Relaxed structures from a DFT study of these cases:
- S on N's site with added H near the interface of SiO2 on the polar faces of GaN
- S on N's site near the interface of SiO2 on the polar faces of GaN

They can include metastable forms and reference structures, such as a clean host or a free molecule. Learned potentials proposed many of the starting structures, and made any amorphous part.

A periodic cell (Ga79H7N74O73SSi33), relaxed in r2SCAN:
267
Lattice="11.4786 0 0 -0.4415 11.4701 0 0.483 -0.349 25.1699" pbc="T T T"
N 2.299 8.854 0.424
N 8.46 7.209 0.494
N 4.591 11.115 0.581
N 9.388 4.183 0.669
N 6.248 4.888 0.717
N 3.215 5.735 0.685
N 0.12 6.489 0.684
N 5.412 8.026 0.654
N 1.891 0.467 0.84
N 1.023 3.464 0.824
N 10.711 9.571 0.817
N 7.73 10.36 0.824
N 10.325 1.185 0.88
N 7.199 1.92 0.856
N 4.107 2.723 0.941
Ga 8.018 5.433 1.235
Ga 1.879 7.066 1.247
Ga 10.258 7.741 1.234
Ga 4.071 9.353 1.204
Ga 3.722 0.887 1.346
Ga 11.14 4.741 1.317
Ga 4.989 6.217 1.327
Ga 7.197 8.557 1.306
Ga 1.029 10.097 1.315
Ga 6.757 0.109 1.36
Ga 8.979 2.423 1.395
Ga 2.771 3.999 1.427
Ga 0.564 1.707 1.496
Ga 5.881 3.179 1.479
Ga 9.457 10.896 1.491
N 8.065 5.493 3.222
N 1.894 7.053 3.233
N 10.257 7.781 3.224
N 4.088 9.321 3.207
N 6.749 0.102 3.312
N 3.682 0.897 3.328
N 8.955 2.423 3.339
N 11.185 4.729 3.267
N 4.963 6.28 3.257
N 7.186 8.538 3.258
N 1.022 10.077 3.278
N 0.58 1.681 3.417
N 5.876 3.179 3.386
N 2.784 3.978 3.36
N 9.418 10.851 3.415
Ga 9.416 4.221 3.87
Ga 6.28 5.001 3.882
Ga 3.212 5.777 3.932
Ga 0.12 6.524 3.886
Ga 8.51 7.267 3.898
Ga 5.412 8.053 3.907
Ga 2.348 8.819 3.921
Ga 10.742 9.545 3.943
Ga 1.915 0.386 3.963
Ga 10.281 1.18 4.039
Ga 7.194 1.884 3.968
Ga 4.111 2.684 4.012
Ga 1.017 3.475 3.986
Ga 7.635 10.313 3.963
Ga 4.545 11.08 3.95
N 9.485 4.228 5.792
N 6.213 5.054 5.795
N 1.902 0.389 5.921
N 7.17 1.827 5.876
N 1.036 3.456 5.923
N 3.21 5.772 5.887
N 0.127 6.531 5.871
N 8.506 7.253 5.864
N 5.425 8.061 5.894
N 2.35 8.828 5.89
N 10.746 9.556 5.902
N 7.644 10.294 5.926
N 4.538 11.078 5.92
N 10.27 1.182 5.987
N 4.137 2.702 5.965
Ga 8.035 5.383 6.311
Ga 6.756 0.1 6.549
Ga 3.671 0.91 6.545
Ga 2.794 3.982 6.545
Ga 11.188 4.729 6.502
Ga 4.964 6.285 6.543
Ga 1.896 7.043 6.498
Ga 10.256 7.783 6.525
Ga 9.414 10.832 6.541
Ga 0.586 1.674 6.559
Ga 8.865 2.516 6.561
Ga 5.994 3.25 6.585
Ga 7.201 8.52 6.562
Ga 4.11 9.312 6.568
Ga 1.019 10.086 6.561
H 7.619 3.756 7.18
N 1.903 7.05 8.435
N 6.762 0.162 8.526
N 3.643 0.875 8.51
N 0.627 1.656 8.535
N 8.972 2.365 8.517
N 2.737 4.004 8.502
N 11.193 4.694 8.472
N 4.942 6.28 8.539
N 10.296 7.833 8.501
N 1.039 10.093 8.55
N 9.447 10.783 8.509
N 5.777 3.186 8.566
S 8.033 5.563 8.608
N 7.189 8.614 8.554
N 4.137 9.307 8.556
Ga 10.311 1.113 9.044
Ga 0.146 6.515 9.021
Ga 4.013 2.68 9.09
Ga 2.345 8.791 9.141
Ga 4.556 11.127 9.129
Ga 1.923 0.383 9.227
Ga 7.168 1.963 9.158
Ga 1.024 3.442 9.188
Ga 9.561 4.025 9.227
Ga 3.168 5.782 9.177
Ga 5.465 8.022 9.219
Ga 10.793 9.562 9.218
Ga 7.665 10.397 9.183
Ga 5.992 4.902 9.375
Ga 8.589 7.575 9.352
N 10.255 1.167 10.933
N 0.224 6.512 10.89
N 3.982 2.744 10.983
N 7.135 1.956 11.119
N 9.393 4.178 11.138
N 3.232 5.763 11.109
N 2.381 8.794 11.095
N 7.748 10.369 11.145
N 4.546 11.147 11.124
N 0.92 3.425 11.226
N 1.938 0.395 11.301
N 6.188 4.942 11.337
N 8.538 7.314 11.282
N 5.495 8.043 11.255
N 10.81 9.482 11.267
Ga 4.135 9.337 11.486
Ga 6.805 0.157 11.733
Ga 0.457 1.569 11.714
Ga 8.932 2.384 11.724
Ga 11.139 4.838 11.662
Ga 9.553 10.894 11.724
Ga 3.749 1.029 11.763
Ga 5.715 3.088 11.79
Ga 2.73 3.998 11.818
Ga 8.025 5.449 11.775
Ga 1.905 7 11.794
Ga 10.391 7.598 11.752
Ga 1.109 10.029 11.93
Ga 4.896 6.279 12.014
Ga 7.259 8.639 11.956
O 10.664 6.038 13.107
O 10.945 0.282 13.239
O 4.879 2.029 13.243
H 2.741 3.983 13.343
H 1.699 6.94 13.305
O 6.65 -0.153 13.477
O 8.935 1.965 13.482
O 8.194 5.309 13.564
O 7.385 8.945 13.744
O 1.467 9.755 13.674
O 4.787 6.396 13.832
Si 9.825 0.904 14.305
Si 9.606 5.576 14.272
Si 7.059 10.369 14.457
Si 4.95 2.428 14.843
O 8.484 11.118 14.822
O 6.05 3.642 14.891
O 10.121 4.239 14.993
O 3.149 8.091 14.963
Si 2.376 9.511 14.966
O 3.537 10.661 14.965
Si 3.918 6.685 15.166
O 3.495 2.918 15.344
O 9.616 6.832 15.293
O 2.807 5.495 15.36
O 10.594 1.672 15.502
O 0.97 3.518 15.712
O 5.422 1.21 15.781
O 6.077 10.248 15.753
Si 10.886 3.202 15.966
Si 2.486 4.027 15.959
O 7.363 5.843 16.04
Si 4.714 11.091 16.004
Si 6.771 4.316 16.183
O 1.516 9.612 16.316
Si 8.508 6.948 16.454
O 4.778 6.793 16.575
O 7.896 3.295 16.724
O 8.171 8.524 16.672
O 10.479 9.884 16.859
O 5.616 4.444 17.319
O 10.341 3.348 17.502
O 2.639 4.091 17.543
Si 0.472 9.615 17.52
Si 9.003 9.659 17.499
O 4.188 10.811 17.504
O 8.085 10.977 17.695
Si 5.263 5.932 17.885
O 9.109 6.467 17.877
Si 8.808 3.201 18.072
O 0.515 8.185 18.301
O 0.877 10.817 18.546
O 6.597 6.431 18.706
O 8.558 1.817 18.849
Si 2.735 4.865 18.94
O 4.059 5.809 18.949
Si 4.846 -0.162 19.031
Si 7.984 0.317 19.007
O 9.366 9.204 19.018
O 6.391 0.289 19.142
O 8.346 4.364 19.112
Si 8.132 5.973 19.078
O 1.446 5.812 19.177
O 3.96 1.177 19.279
Si 0.986 7.309 19.586
O 2.861 3.667 19.995
O 4.001 10.065 20.013
Si 1.166 -0.132 20.082
O 2.27 8.043 20.235
O 1.626 1.402 20.316
Si 3.102 2.106 20.307
Si 9.411 10.11 20.372
O 8.113 11.068 20.35
O 8.598 6.63 20.467
O 10.662 11.124 20.497
O 11.232 7.14 20.643
Si 2.854 9.377 20.943
O 1.645 10.447 21.061
Si 9.775 7.369 21.301
O 9.481 8.953 21.482
O 3.959 2.194 21.669
O 5.364 0.037 22.305
O 3.245 8.94 22.464
Si 4.842 1.468 22.792
O 9.677 6.754 22.82
O 5.74 8.951 23.356
O 4.924 4.467 23.476
O 11.07 4.582 23.506
O 2.33 5.045 23.517
O 1.123 7.648 23.482
O 6.056 2.234 23.554
O 9.793 2.217 23.588
O 8.371 4.402 23.6
O 6.982 6.556 23.631
O 1.137 1.189 23.708
O 7.793 -0.256 23.781
O 4.282 6.907 23.774
O 8.318 8.633 23.814
Si 2.286 8.701 23.772
O 9.92 10.646 23.795
Ga 5.605 10.687 23.752
O 3.714 1.011 23.935
Ga 6.609 4.004 23.939
Ga 0.765 5.897 23.894
Si 8.534 7.05 23.929
O 1.632 10.196 23.868
Si 9.801 3.758 24.014
Ga 10.872 0.884 24.079
Si 3.777 5.378 24.058
Si 5.742 7.559 24.054
Si 2.319 0.274 24.25
Si 8.456 10.167 24.225
H 7.651 1.529 25
H 1.527 3.044 24.972
H 11.14 9.351 24.971
H 4.652 2.393 25.096

A periodic cell (Ga79H7N74O73SSi33, charge +2), relaxed in r2SCAN:
267
Lattice="11.4786 0 0 -0.4415 11.4701 0 0.483 -0.349 25.1699" pbc="T T T"
N 2.304 8.853 0.422
N 8.461 7.204 0.503
N 4.596 11.115 0.585
N 9.39 4.182 0.7
N 3.221 5.742 0.708
N 0.124 6.486 0.686
N 5.408 8.016 0.668
N 1.89 0.465 0.833
N 1.02 3.466 0.822
N 6.25 4.887 0.768
N 10.713 9.57 0.802
N 7.726 10.365 0.831
N 10.324 1.184 0.88
N 7.195 1.925 0.881
N 4.112 2.724 0.958
Ga 8.026 5.436 1.224
Ga 1.878 7.074 1.236
Ga 10.266 7.743 1.206
Ga 4.069 9.354 1.19
Ga 3.718 0.88 1.317
Ga 11.143 4.745 1.315
Ga 4.989 6.22 1.341
Ga 7.194 8.563 1.281
Ga 1.031 10.095 1.29
Ga 6.756 0.11 1.358
Ga 8.983 2.415 1.391
Ga 2.765 4.001 1.411
Ga 0.567 1.705 1.474
Ga 5.879 3.173 1.499
Ga 9.46 10.891 1.47
N 1.896 7.052 3.236
N 10.271 7.786 3.206
N 7.178 8.554 3.246
N 4.09 9.321 3.208
N 6.749 0.124 3.332
N 3.679 0.89 3.314
N 11.174 4.726 3.284
N 8.076 5.5 3.286
N 4.979 6.267 3.319
N 1.026 10.073 3.263
N 0.585 1.679 3.403
N 8.954 2.415 3.355
N 5.869 3.187 3.446
N 2.772 3.979 3.353
N 9.42 10.842 3.403
Ga 6.303 4.994 3.812
Ga 8.524 7.322 3.849
Ga 1.912 0.376 3.942
Ga 9.425 4.197 3.873
Ga 3.193 5.772 3.924
Ga 0.12 6.526 3.874
Ga 5.413 8.072 3.899
Ga 2.347 8.821 3.912
Ga 10.753 9.548 3.923
Ga 7.637 10.326 3.949
Ga 4.541 11.082 3.94
Ga 10.298 1.159 4.004
Ga 7.204 1.887 3.986
Ga 4.066 2.669 3.975
Ga 1.009 3.468 3.976
N 9.432 4.189 5.839
N 8.525 7.349 5.825
N 1.888 0.374 5.905
N 7.188 1.898 5.936
N 4.05 2.671 5.934
N 1.009 3.449 5.915
N 3.19 5.759 5.881
N 0.106 6.516 5.867
N 5.425 8.066 5.889
N 2.349 8.826 5.887
N 10.756 9.564 5.886
N 7.638 10.322 5.917
N 4.547 11.093 5.916
N 10.291 1.155 5.96
N 6.273 4.987 6.006
Ga 8.201 5.546 6.202
Ga 8.951 2.426 6.535
Ga 5.81 3.072 6.542
Ga 11.185 4.718 6.523
Ga 1.873 7.049 6.498
Ga 10.291 7.816 6.529
Ga 9.42 10.813 6.54
Ga 6.757 0.108 6.569
Ga 3.631 0.866 6.552
Ga 0.598 1.662 6.563
Ga 2.747 3.983 6.559
Ga 4.863 6.363 6.563
Ga 7.184 8.563 6.571
Ga 4.1 9.329 6.573
Ga 1.017 10.082 6.57
H 6.408 5.025 7.026
N 1.899 7.05 8.429
N 6.754 0.156 8.529
N 3.637 0.874 8.505
N 0.616 1.656 8.527
N 8.937 2.396 8.467
N 5.809 3.196 8.498
N 2.736 3.998 8.501
N 11.196 4.69 8.474
S 8.024 5.507 8.524
N 4.934 6.279 8.536
N 10.29 7.83 8.491
N 7.18 8.604 8.543
N 4.13 9.307 8.547
N 9.439 10.785 8.497
N 1.032 10.093 8.552
Ga 10.294 1.12 9.034
Ga 0.145 6.516 9.028
Ga 4.019 2.675 9.087
Ga 4.544 11.121 9.146
Ga 7.163 1.949 9.166
Ga 1.021 3.431 9.214
Ga 9.575 4.019 9.236
Ga 3.15 5.78 9.193
Ga 5.453 8.031 9.238
Ga 2.339 8.793 9.154
Ga 10.786 9.564 9.233
Ga 7.664 10.39 9.189
Ga 1.912 0.384 9.25
Ga 8.581 7.555 9.321
Ga 5.966 4.897 9.406
N 10.236 1.177 10.909
N 0.22 6.514 10.887
N 3.995 2.748 10.967
N 7.126 1.959 11.107
N 9.386 4.181 11.125
N 3.225 5.762 11.111
N 2.377 8.794 11.1
N 7.743 10.365 11.134
N 4.538 11.146 11.126
N 0.911 3.42 11.235
N 8.523 7.299 11.233
N 5.485 8.045 11.249
N 1.931 0.402 11.299
N 6.183 4.937 11.329
N 10.798 9.483 11.27
Ga 4.125 9.341 11.519
Ga 6.801 0.154 11.735
Ga 8.922 2.389 11.724
Ga 11.136 4.843 11.673
Ga 9.542 10.903 11.718
Ga 3.746 1.036 11.78
Ga 0.433 1.558 11.751
Ga 5.712 3.082 11.818
Ga 2.729 3.992 11.821
Ga 8.021 5.449 11.775
Ga 1.896 7.002 11.807
Ga 10.377 7.592 11.753
Ga 7.255 8.632 11.947
Ga 1.103 10.033 11.943
Ga 4.887 6.283 12.026
O 10.63 6.061 13.086
O 10.968 0.338 13.206
O 4.869 2.025 13.239
H 2.77 3.957 13.343
H 1.679 6.928 13.313
O 6.653 -0.171 13.469
O 8.919 1.962 13.471
O 8.179 5.317 13.555
O 7.396 8.93 13.727
O 1.473 9.773 13.678
O 4.799 6.394 13.829
Si 9.829 0.918 14.298
Si 9.591 5.583 14.273
Si 7.074 10.355 14.449
O 8.515 11.098 14.766
Si 4.95 2.429 14.852
O 6.05 3.643 14.873
O 10.13 4.233 14.943
O 3.147 8.087 14.925
Si 2.387 9.514 14.971
O 3.558 10.653 14.959
Si 3.92 6.687 15.164
O 3.495 2.916 15.346
O 2.816 5.49 15.339
O 9.618 6.831 15.294
O 10.59 1.681 15.493
O 0.971 3.523 15.683
O 6.1 10.248 15.746
O 5.438 1.206 15.768
Si 10.888 3.216 15.951
Si 2.483 4.03 15.957
O 7.367 5.847 16.028
Si 4.731 11.088 16.004
Si 6.767 4.324 16.174
O 1.535 9.61 16.321
Si 8.509 6.954 16.459
O 4.778 6.807 16.566
O 7.893 3.301 16.709
O 8.182 8.532 16.667
O 10.494 9.884 16.856
O 5.604 4.454 17.298
O 10.338 3.377 17.478
O 2.615 4.105 17.539
Si 0.484 9.611 17.524
Si 9.02 9.66 17.501
O 4.206 10.815 17.502
O 8.103 10.98 17.686
Si 5.258 5.94 17.878
O 9.108 6.474 17.88
Si 8.808 3.211 18.057
O 0.522 8.175 18.295
O 0.886 10.806 18.559
O 6.594 6.433 18.697
O 8.575 1.824 18.83
Si 2.733 4.87 18.941
O 4.052 5.82 18.936
Si 4.867 -0.163 19.032
Si 8.002 0.325 18.997
O 9.385 9.209 19.022
O 6.41 0.292 19.14
O 8.339 4.365 19.103
Si 8.126 5.973 19.075
O 1.443 5.809 19.207
O 3.976 1.169 19.297
Si 0.986 7.312 19.589
O 2.886 3.668 19.989
O 4.029 10.055 20.009
Si 1.182 -0.13 20.09
O 2.264 8.055 20.243
O 1.63 1.41 20.314
Si 3.11 2.108 20.305
O 8.136 11.087 20.345
Si 9.421 10.114 20.375
O 8.591 6.623 20.471
O 10.687 11.104 20.532
O 11.228 7.159 20.649
Si 2.87 9.385 20.933
O 1.686 10.476 21.074
Si 9.766 7.376 21.291
O 9.45 8.954 21.491
O 3.952 2.205 21.685
O 5.366 0.048 22.302
O 3.259 8.942 22.462
Si 4.84 1.476 22.793
O 9.679 6.751 22.82
O 5.743 8.951 23.384
O 4.929 4.46 23.515
O 11.075 4.569 23.535
O 1.128 7.643 23.488
O 6.057 2.229 23.581
O 9.766 2.213 23.628
O 2.331 5.025 23.552
O 6.976 6.545 23.644
O 1.133 1.193 23.714
O 8.373 4.424 23.657
Ga 5.609 10.693 23.736
O 7.794 -0.25 23.794
O 4.277 6.904 23.783
O 8.311 8.62 23.846
Si 2.292 8.701 23.752
O 9.922 10.636 23.808
O 3.72 1.008 23.948
Ga 6.613 3.994 23.944
Ga 0.767 5.895 23.88
Si 8.533 7.034 23.92
O 1.628 10.191 23.872
Si 9.802 3.756 24.034
Ga 10.869 0.878 24.061
Si 3.778 5.377 24.071
Si 5.738 7.551 24.057
Si 2.319 0.271 24.235
Si 8.452 10.163 24.221
H 7.635 1.542 25.023
H 1.519 3.058 24.968
H 11.142 9.353 24.955
H 4.682 2.401 25.111

A periodic cell (Ga79H7N74O73SSi33, charge +2), relaxed in r2SCAN:
267
Lattice="11.4786 0 0 -0.4415 11.4701 0 0.483 -0.349 25.1699" pbc="T T T"
N 2.296 8.858 0.425
N 8.452 7.209 0.501
N 4.591 11.119 0.586
N 9.375 4.187 0.692
N 6.239 4.892 0.738
N 3.21 5.746 0.69
N 0.114 6.49 0.687
N 5.403 8.026 0.659
N 1.881 0.467 0.836
N 1.004 3.473 0.824
N 10.704 9.572 0.81
N 7.718 10.367 0.835
N 10.313 1.191 0.89
N 7.189 1.929 0.879
N 4.097 2.731 0.95
Ga 8.008 5.439 1.231
Ga 1.871 7.074 1.233
Ga 10.253 7.744 1.211
Ga 4.065 9.357 1.189
Ga 3.712 0.885 1.311
Ga 11.123 4.749 1.316
Ga 4.981 6.222 1.327
Ga 7.186 8.563 1.287
Ga 1.023 10.097 1.294
Ga 6.75 0.118 1.36
Ga 8.971 2.427 1.397
Ga 2.753 4.011 1.402
Ga 0.559 1.71 1.475
Ga 5.869 3.186 1.487
Ga 9.451 10.895 1.474
N 1.887 7.058 3.235
N 10.257 7.788 3.215
N 4.086 9.328 3.211
N 6.746 0.13 3.341
N 3.67 0.89 3.311
N 2.755 3.991 3.346
N 11.152 4.733 3.288
N 8.054 5.503 3.251
N 4.961 6.279 3.278
N 7.173 8.555 3.255
N 1.017 10.076 3.269
N 0.578 1.684 3.407
N 8.944 2.426 3.367
N 5.853 3.186 3.416
N 9.413 10.846 3.41
Ga 1.907 0.38 3.936
Ga 9.392 4.224 3.881
Ga 6.274 5.007 3.881
Ga 3.199 5.783 3.918
Ga 0.113 6.53 3.871
Ga 8.509 7.299 3.857
Ga 5.403 8.061 3.896
Ga 2.343 8.824 3.907
Ga 10.743 9.546 3.922
Ga 7.63 10.326 3.947
Ga 4.537 11.087 3.937
Ga 10.289 1.167 3.998
Ga 7.185 1.907 3.98
Ga 4.055 2.679 3.95
Ga 0.993 3.48 3.965
N 6.259 5.017 5.847
N 8.51 7.317 5.841
N 1.894 0.381 5.907
N 4.041 2.695 5.915
N 0.984 3.464 5.911
N 9.391 4.22 5.856
N 3.215 5.772 5.884
N 0.115 6.524 5.87
N 5.424 8.054 5.896
N 2.353 8.835 5.888
N 10.75 9.559 5.893
N 7.633 10.334 5.929
N 4.552 11.1 5.928
N 10.288 1.159 5.965
N 7.165 1.94 5.956
Ga 8.052 5.513 6.238
Ga 5.813 3.24 6.434
Ga 6.758 0.142 6.547
Ga 3.646 0.893 6.531
Ga 0.602 1.673 6.54
Ga 8.947 2.445 6.503
Ga 2.729 4.006 6.523
Ga 11.149 4.736 6.507
Ga 1.894 7.05 6.487
Ga 10.272 7.798 6.516
Ga 7.182 8.555 6.547
Ga 9.42 10.814 6.529
Ga 4.963 6.283 6.551
Ga 4.111 9.32 6.562
Ga 1.018 10.084 6.556
N 5.615 3.319 8.408
N 1.898 7.069 8.426
N 6.785 0.146 8.542
N 3.652 0.892 8.503
N 0.656 1.664 8.521
N 9.028 2.394 8.46
N 2.664 4.046 8.483
N 11.172 4.708 8.472
S 7.993 5.469 8.543
N 4.928 6.281 8.545
N 10.282 7.822 8.492
N 7.184 8.575 8.541
N 9.45 10.781 8.504
N 4.142 9.326 8.554
N 1.034 10.097 8.55
H 5.968 2.407 8.682
Ga 10.383 1.095 9.032
Ga 0.149 6.525 9.02
Ga 3.866 2.715 9.08
Ga 2.346 8.803 9.144
Ga 1.93 0.375 9.24
Ga 0.983 3.455 9.205
Ga 3.143 5.804 9.183
Ga 5.448 8.029 9.228
Ga 10.794 9.547 9.227
Ga 7.693 10.316 9.189
Ga 4.549 11.133 9.155
Ga 7.556 1.673 9.341
Ga 9.579 4.044 9.254
Ga 8.581 7.514 9.318
Ga 5.965 4.936 9.415
N 10.238 1.176 10.915
N 0.224 6.516 10.885
N 3.994 2.748 10.956
N 9.395 4.179 11.146
N 3.227 5.761 11.109
N 2.381 8.796 11.095
N 7.748 10.358 11.142
N 4.549 11.148 11.139
N 7.168 1.943 11.155
N 0.91 3.42 11.236
N 8.527 7.289 11.241
N 1.94 0.4 11.297
N 6.189 4.928 11.339
N 5.489 8.04 11.253
N 10.804 9.48 11.272
Ga 4.128 9.334 11.516
Ga 11.15 4.851 11.682
Ga 9.552 10.894 11.726
Ga 6.799 0.122 11.778
Ga 3.749 1.037 11.778
Ga 0.448 1.556 11.752
Ga 8.974 2.411 11.798
Ga 5.709 3.087 11.802
Ga 2.727 3.999 11.823
Ga 8.025 5.447 11.792
Ga 1.9 7.005 11.803
Ga 10.382 7.591 11.754
Ga 1.11 10.029 11.943
Ga 4.885 6.28 12.031
Ga 7.258 8.616 11.956
O 10.643 6.06 13.093
O 10.976 0.33 13.211
O 4.895 2.03 13.224
H 2.77 3.943 13.343
H 1.685 6.933 13.31
O 6.676 -0.169 13.509
O 8.928 1.943 13.52
O 8.2 5.292 13.568
O 7.4 8.921 13.734
O 1.486 9.778 13.677
O 4.814 6.384 13.833
Si 9.853 0.893 14.329
Si 9.612 5.57 14.283
Si 7.091 10.337 14.479
Si 4.971 2.429 14.847
O 8.54 11.072 14.789
O 6.071 3.64 14.87
O 10.159 4.216 14.941
O 3.161 8.082 14.91
Si 2.4 9.509 14.97
O 3.573 10.646 14.957
Si 3.93 6.683 15.165
O 3.514 2.917 15.331
O 2.824 5.487 15.333
O 9.636 6.818 15.301
O 10.621 1.663 15.513
O 0.993 3.51 15.693
O 5.449 1.201 15.758
O 6.108 10.238 15.768
Si 10.911 3.204 15.963
Si 2.504 4.026 15.958
O 7.377 5.851 16.025
Si 4.739 11.084 16.011
Si 6.782 4.326 16.174
O 1.547 9.596 16.318
Si 8.522 6.951 16.462
O 4.784 6.806 16.567
O 7.91 3.307 16.708
O 8.2 8.532 16.657
O 10.509 9.882 16.854
O 5.615 4.455 17.293
O 10.351 3.373 17.483
O 2.646 4.106 17.537
Si 0.498 9.608 17.524
Si 9.034 9.659 17.5
O 4.2 10.822 17.504
O 8.12 10.981 17.681
Si 5.27 5.94 17.88
O 9.118 6.472 17.883
Si 8.819 3.21 18.062
O 0.53 8.176 18.299
O 0.903 10.809 18.548
O 6.608 6.433 18.693
O 8.58 1.822 18.827
Si 2.747 4.872 18.943
O 4.067 5.82 18.94
Si 4.871 -0.162 19.038
Si 8.01 0.32 18.994
O 9.39 9.202 19.018
O 6.418 0.284 19.127
O 8.351 4.365 19.105
Si 8.137 5.974 19.08
O 1.456 5.811 19.195
O 3.988 1.175 19.303
Si 0.995 7.31 19.593
O 2.891 3.67 19.988
O 4.031 10.056 20.011
Si 1.188 -0.127 20.08
O 2.271 8.054 20.247
O 1.633 1.414 20.3
Si 3.112 2.11 20.308
O 8.14 11.079 20.341
Si 9.429 10.111 20.371
O 8.6 6.627 20.473
O 10.69 11.109 20.508
O 11.236 7.147 20.649
Si 2.872 9.388 20.939
O 1.685 10.478 21.067
Si 9.777 7.374 21.298
O 9.472 8.956 21.488
O 3.94 2.205 21.693
O 5.368 0.053 22.298
O 3.252 8.952 22.469
Si 4.835 1.476 22.797
O 9.681 6.755 22.825
O 5.742 8.958 23.369
O 4.923 4.474 23.486
O 11.069 4.57 23.533
O 2.324 5.037 23.531
O 1.122 7.645 23.488
O 6.043 2.236 23.585
O 9.76 2.216 23.62
O 8.366 4.423 23.631
O 6.974 6.556 23.636
O 1.126 1.198 23.719
Ga 5.607 10.696 23.735
O 7.791 -0.244 23.796
O 4.272 6.914 23.776
O 8.313 8.63 23.836
Si 2.283 8.704 23.758
O 9.918 10.643 23.817
O 3.714 0.996 23.947
Ga 6.604 4.006 23.937
Ga 0.759 5.896 23.882
Si 8.529 7.043 23.922
O 1.612 10.191 23.874
Si 9.79 3.76 24.028
Si 5.735 7.56 24.05
Ga 10.86 0.887 24.07
Si 3.772 5.385 24.054
Si 2.308 0.271 24.239
Si 8.448 10.168 24.226
H 7.639 1.543 25.021
H 1.498 3.062 24.969
H 11.133 9.355 24.963
H 4.665 2.407 25.103
